DFT results

Within r2SCAN+rVV10, tetragonal Ru6Sr2NaCsAs6 [P4mm] is found to have a crystal density of 6.71 g/cc, a ΔE vs. competing phases of 22 meV/atom, a cohesive energy per atom of 4.66 eV/atom and a D(EF) of 0.33 per eV per atom.
Interstitial hydrogen in tetragonal MgScSbTe [P4/mmm] was studied in DFT-r2SCAN, where its binding energy Eb of one inserted H atom equals -1.05 eV and its lattice volume expansion due to a single hydrogen interstitial equals 2.2 Å3.
monoclinic SnNb4Zr2Sc4C8 [P2/m] was studied in DFT-r2SCAN, where its crystal density equals 5.75 g/cc, its ΔE vs. competing phases equals 72 meV/atom, its cohesive energy per atom equals 6.92 eV/atom and its D(EF) equals 0.48 per eV per atom.
B4AsP3 [I-42m] was studied in r2SCAN+rVV10, where its shear modulus of elasticity equals 164 GPa and its Young's modulus (Y) equals 370 GPa.
Within DFT-r2SCAN, AlHfTaO6 [P42nm] is found to have a B0 of 233 GPa.
Within DFT-r2SCAN, In2CrTe4 [C2] is found to have a volume per atom of 34.7 A^3/atom.
Within r2SCANh, Ga4SnO8 [C2/m] is found to have a magnetization M of 0.00 μB per atom.
Within DFT-r2SCAN, orthorhombic Cu49TcGe6 [Pmm2] is found to have a shear modulus of elasticity of 49 GPa and a Young's modulus (Y) of 134 GPa.
Within DFT-r2SCAN, the (102) surface of ScAlO3 perovskite [Pnma] is found to have a γ_surf of 1.83 J/m2.
The (211) surface of Cu6SnO8 [Fm-3m] was studied in r2SCAN+U+rVV10 (remark: may be polar), where its γ_surf equals 1.45 J/m2.
Within DFT-r2SCAN, monoclinic Rb2SiBr4 [P21/m] is found to have a computed VBM–CBM gap of 3.45 eV.
Within DFT-r2SCAN, the (10-10) surface plane of hexagonal WTa2C3 [P-6m2] is found to have a γ_surf of 2.79 J/m2.
The (001) surface plane of monoclinic Cu2Ge3O8 [C2/m] was studied in r2SCAN+U+rVV10, where its IP equals 7.08 eV.
Within r2SCAN+U+rVV10, tetragonal TiO5Se [P4/n] is found to have a magnetization M of 0.00 μB per atom.
The (111) surface plane of orthorhombic Yb3SiO [Pnma] was studied in r2SCAN+rVV10, where its γ_surf equals 1.33 J/m2.
Within optB86b-vdW, Y3O3(OH)Se [R-3m] is found to have an enthalpy of formation of -3.05 eV/atom.